DFT results

In2TeSe in P63mc, two-dimensional (2D) nanosheet, 1-layer slab
functional: MACE-MPA-0+D3(BJ) (machine-learned potential)
energy of cleavage: 0.3 J m-2

Hf4Se3S5 in Cm, sheet, 3 layers
functional: SevenNet-0+D3(BJ) (machine-learned potential)
energy of cleavage: 0.4 J m-2

silicon disulfide (SiS2) in P42/nmc, two-dimensional (2D) nanosheet, 2-layer stack
functional: PET-OMat-S+D3(BJ) (machine-learned potential)
energy of cleavage: 0.3 J m-2

Sn3TaSe8 in C2/m, two-dimensional (2D) nanosheet, 1-layer slab
functional: rev-vdW-DF2
remark: doubtful: the cells may differ in a second way, such as a distortion that only some of them made, so their differences needn't come from the stated change
energy of cleavage: 0.3 J m-2

HfSSe in P2/m, two-dimensional (2D) nanosheet, 2-layer stack
functional: PBE+D3(BJ)
energy of cleavage: 0.4 J m-2

TaSTe in R3m, two-dimensional (2D) nanosheet, 1-layer slab
functional: PBE+D3(BJ)
energy of cleavage: 0.6 J m-2

alpha-germanium selenide in Pnma, two-dimensional (2D) nanosheet, 3-layer stack
functional: rev-vdW-DF2
remark: doubtful
energy of cleavage: 0.5 J m-2

delta-gallium selenide, two-dimensional (2D) nanosheet, 3-layer stack
functional: r2SCAN+D3(BJ)
energy of cleavage: 0.3 J m-2

Ga2SeS in Cm, two-dimensional (2D) nanosheet, 2-layer stack
functional: PET-OMat-S+D3(BJ) (machine-learned potential)
energy of cleavage: 0.3 J m-2

tungsten disulfide (WS2) in P63/mmc, two-dimensional (2D) nanosheet, 5-layer stack
functional: DFT-LDA
energy of cleavage: 0.2 J m-2

Ge2SSe in Pmc21, two-dimensional (2D) nanosheet, 3-layer stack
functional: rev-vdW-DF2
energy of cleavage: 0.5 J m-2

WSSe in R3m, two-dimensional (2D) nanosheet, 2-layer stack
functional: PBE+D3(BJ)
energy of cleavage: 0.6 J m-2

antimony selenide (Sb2Se3) in Pnma, two-dimensional (2D) nanosheet, 1-layer slab
functional: MACE-MPA-0+D3(BJ) (machine-learned potential)
energy of cleavage: 0.5 J m-2

InGaSe2 in R3m, sheet, 1 layer
functional: PBE+D3(BJ)
energy of cleavage: 0.3 J m-2

Sn2ZrHfS8 in Pm, two-dimensional (2D) nanosheet, 2-layer stack
functional: SevenNet-0+D3(BJ) (machine-learned potential)
energy of cleavage: 0.4 J m-2

tetradymite-type Sb2SeTe2 in R-3m, sheet, 1 layer
functional: MACE-MPA-0+D3(BJ) (machine-learned potential)
energy of cleavage: 0.4 J m-2

1T-germanium diiodide, two-dimensional (2D) nanosheet, 1-layer slab
functional: rev-vdW-DF2
energy of cleavage: 0.2 J m-2

W4SeS7 in R3m, two-dimensional (2D) nanosheet, 2-layer stack
functional: PET-MAD-S 1.6+D3(BJ) (machine-learned potential)
energy of cleavage: 0.5 J m-2

iron selenide (FeSe) in P4/nmm, two-dimensional (2D) nanosheet, 1-layer slab
functional: rev-vdW-DF2
remark: doubtful
energy of cleavage: 0.4 J m-2

2H-tantalum disulfide in P63/mmc, two-dimensional (2D) nanosheet, 2-layer stack
functional: vdW-DF-cx
energy of cleavage: 0.5 J m-2

SnTiSe4 in P2/m, two-dimensional (2D) nanosheet, 1-layer slab
functional: PBE+D3(BJ)
energy of cleavage: 0.4 J m-2

diindium pentatelluride (In2Te5) in Cmc21, two-dimensional (2D) nanosheet, 1-layer slab
functional: PET-MAD-S 1.6+D3(BJ) (machine-learned potential)
energy of cleavage: 0.3 J m-2

3R-MoSe2 in R3m, sheet, 4 layers
functional: PBE+D3(BJ)
energy of cleavage: 0.6 J m-2

Ga4In2Se3S3 in Cm, two-dimensional (2D) nanosheet, 2-layer stack
functional: PBE+D3(BJ)
energy of cleavage: 0.3 J m-2